{"compound": "trigonal NbZr₂Hf₂S₁₀", "space_group": "P3̄m1", "method": "r2SCAN-L", "density of states within about 0.4 eV of the Fermi level [states/eV per atom]": 0.203}
{"compound": "gallium", "system": "(010)-oriented slab, roughly 12 angstroms thick", "method": "DFT (PBEsol)", "remark": "doubtful", "density of states within about 0.2 eV of the Fermi level [states/eV per atom]": 0.410}